First-principles data

Within DFT (PBE), the (100) surface of Co2HfSi2 (space group I4/mmm) (9.3 Å film) is found to have an average nearest-neighbour interatomic distance of 2.353 Å, a film thickness t from the outermost nuclear positions of 7.827 Å and a shortest interatomic distance of 2.211 Å.
The (100) surface plane of HfWO4 (space group No. 4) (9.8 Å thick layer) was studied in DFT (PBEsol), where its average nearest-neighbour interatomic distance equals 2.002 Å, its film thickness t from the outermost nuclear positions equals 9.040 Å and its shortest interatomic distance equals 1.890 Å.
Within DFT (PBEsol), the (110) surface plane of CuAu-type NaBi (12.0 Å thick layer) is found to have an average nearest-neighbour interatomic distance of 3.326 Å, a film thickness t from the outermost nuclear positions of 10.20 Å and a shortest interatomic distance of 3.237 Å.
The (110) surface of Cu (space group Fm-3m) (7.5 Å film) was studied in DFT (PBEsol), where its average nearest-neighbour interatomic distance equals 2.458 Å, its film thickness t from the outermost nuclear positions equals 6.139 Å and its shortest interatomic distance equals 2.456 Å.